Calculated properties

r²SCAN ΔSCF on r²SCAN+rVV10 geometries predicts that a surface Zn atom (bonded to 3 O, and to Cl of the adsorbate; 1.5 Å below the adsorbate-free surface's top heavy atom; one of 2 alike) beside reacted HCl (split into Cl (on Zn) and H (on O)) on clean surface of InGaZnO4 in the amorphous phase (coverage 0.86 per nm²) (remark: its lab check passed, but had no case like this; one small patch, and a learned potential made the glass; its calibration, in a metal, may not carry over; other products may be lower) has a core-level Zn 2p3/2 binding energy (from the vacuum level of the adsorbate-free surface, calibrated to one measured line) of 1027.50 eV.